With GLLB-SC, we obtain for Cu<sub>3</sub>NbSe<sub>2</sub>S<sub>2</sub> in Cmm2 (+1% isotropic strain within the (001) plane) a mean electron effective mass of 1.08 electron masses.
With GGA-PBEsol, we obtain for Al<sub>4</sub>As<sub>3</sub>Sb in Pmm2 (lattice parameters set to Ga<sub>4</sub>As<sub>3</sub>Sb values) a mean electron effective mass of 0.22 electron masses.
Calculations on ZnTe with r2SCAN meta-GGA yield a mean electron effective mass of 0.11 electron masses. As measured, it has an electron mass of 0.122 m_e (cubic).
With optB88-vdW, we obtain for SrCN<sub>2</sub> in R-3m (lattice parameters set to CaCN<sub>2</sub> values) a mean electron effective mass of 0.56 electron masses.
With r2SCAN meta-GGA, we obtain for Ba<sub>2</sub>InTaO<sub>6</sub> in P4/mmm (remark: doubtful) a mean electron effective mass of 0.48 electron masses.
With TPSS, we obtain for Ti<sub>3</sub>ZrO<sub>8</sub> in P-4m2 a mean electron effective mass of 0.87 electron masses.
With optB88-vdW, we obtain for Zr<sub>3</sub>TiO<sub>8</sub> in Amm2 (ε_[100] = -0.5%, uniaxial) a mean electron effective mass of 2.38 electron masses.
With GGA-PBE, we obtain for InAgTi<sub>2</sub>O<sub>6</sub> in I-42m a mean electron effective mass of 0.38 electron masses.